MACE-MPA-0 (machine-learned potential) run on Pd2SbTe3 in P-3, trigonal, Sn at the Sb position, 1 in 6 finished: substitution energy = -0.29 eV
SOGGA run on SrLaPt2P2 in P63/mmc, hexagonal finished: density of states within about 0.4 eV of the Fermi level = 0.376 states/eV per atom
HSE06 run on Mg2AsN3 in Cmc21, Se substituting for N (next to 1 As), 1 in 24 finished: lattice constant a = 10.02 Å, lattice constant b = 5.759 Å, lattice constant c = 5.152 Å, mean distance from the doped site to its nearest neighbour = 2.339 Å, change in volume per atom = 3.948 %
PBEsol run on CsHO (100) surface in Pnma, orthorhombic, 11.0 Å film finished: ionization potential = 3.55 eV
BEEF-vdW run on AuCu4 in Immm, orthorhombic finished: density of states within about 0.4 eV of the Fermi level = 0.287 states/eV per atom
MACE-MPA-0+D3(BJ) (machine-learned potential) run on Rb2PbO3 in Pnma, orthorhombic finished: energy of formation = -1.43 eV per atom
SOGGA run on Cu7Al6 in R-3m, rhombohedral finished: calculated band gap = 0.00 eV
PBEsol run on La2Cl5At in Pm, monoclinic, neutral vacancy on the Cl sublattice (site 1 of 5), 32-atom cell finished: calculated widest gap near the Fermi level = 2.580 eV, calculated gap between filled and empty levels = 0.258 eV
PET-OMat-S+D3(BJ) (machine-learned potential) run on Sb2SSe2 in R-3m, rhombohedral finished: energy of formation = -0.31 eV per atom
B1WC run on CdAl4Sb4S in R3m, rhombohedral, Se at the Sb position (site 3 of 4), 1 in 16 finished: calculated gap between filled and empty levels = 0.000 eV
r²SCAN run on MgRhIn2 (001) surface in Cmcm, orthorhombic, 4.2 Å film (remark: doubtful) finished: density of states within about 0.2 eV of the Fermi level = 0.906 states/eV per atom
r2SCAN+D4 run on K2HSBr (010) surface in P21/m, monoclinic, 14.4 Å film finished: ionization potential = 5.03 eV
BEEF-vdW run on AlB2-type ScB2 in P6/mmm, Na substituting for Sc, 1 in 8 finished: density of states within about 0.4 eV of the Fermi level = 0.253 states/eV per atom
r²SCAN run on Ti12FeCo3 in C2/m finished: calculated band gap = 0.00 eV
PET-OMAD-S (machine-learned potential) run on Ta3NbTi2C6 in P3m1, trigonal, neutral vacancy on the C sublattice (site 2 of 6), 48-atom cell, from the pure elements finished: defect formation energy = 0.55 eV
LDA run on L12 scandium trialuminide in Pm-3m, cubic, neutral vacancy on the Sc sublattice, 32-atom cell, Sc-rich finished: defect formation energy = 2.63 eV
r²SCAN run on Hf3Co7Ni2 in C2/m, monoclinic, neutral vacancy on the Hf sublattice (20-fold site), 36-atom cell finished: density of states within about 0.4 eV of the Fermi level = 0.937 states/eV per atom, spin polarisation near the Fermi level = -49.30 %, net spin moment of the cell = 26.83 μB, largest spin moment on one atom = 1.603 μB
PBEsol run on Sr2HfPbO6 in P21/c, monoclinic finished: lowest optical phonon at the zone centre (negative if imaginary) = 76.13 cm⁻¹
PET-OMat-S (machine-learned potential) run on Y5InSe4 in I4/m, tetragonal finished: volume = 25.4 Å³ per atom
HSE06+D3(BJ) run on Ti3VTe8 in R-3m, rhombohedral, neutral Te-on-Ti antisite defect, 24-atom cell finished: net spin moment of the cell = 3.776 μB, largest spin moment on one atom = 2.082 μB
HSE06 run on MgCdZnTe3 (010) surface in Imm2, orthorhombic, 4.5 Å film finished: calculated band gap = 3.00 eV
TM run on Pb6SnS7 in Immm finished: calculated gap between filled and empty levels = 0.186 eV
r²SCAN run on MgTa2Pd9 in P4/mmm, tetragonal, neutral vacancy on the Ta sublattice, 24-atom cell finished: density of states within about 0.4 eV of the Fermi level = 0.617 states/eV per atom
r²SCAN run on MgScCrS4 in Imma, orthorhombic, Zr at the Sc position, 1 in 4 finished: lattice constant a = 7.392 Å, lattice constant b = 7.429 Å, lattice constant c = 10.39 Å, mean distance from the doped site to its 6 nearest neighbours = 2.566 Å, change in volume per atom = 0.739 %